Simulation summary

We ran DFT-r2SCAN on orthorhombic Ru₂BaSi₂ [Fddd] and found that its average QTAIM atomic volume of Ba is 25.0 Å3, its average QTAIM atomic volume of Ru is 22.4 Å3 and its average QTAIM atomic volume of Si is 15.9 Å3. When rhombohedral BiBa₃NaO₆ [R-3c] is calculated with DFT-r2SCAN, the average QTAIM atomic volume of Na is 8.7 Å3, the average QTAIM atomic volume of Ba is 24.3 Å3, the average QTAIM atomic volume of Bi is 12.4 Å3 and the average QTAIM atomic volume of O is 16.0 Å3. We ran DFT-r2SCAN on rhombohedral Al₃SrGe₃ [R-3] and found that its average QTAIM atomic volume of Sr is 20.5 Å3, its average QTAIM atomic volume of Al is 9.8 Å3 and its average QTAIM atomic volume of Ge is 40.0 Å3. We ran DFT-r2SCAN on NbGa2 [I41/amd] and found that its average QTAIM atomic volume of Nb is 15.9 Å3 and its average QTAIM atomic volume of Ga is 16.2 Å3.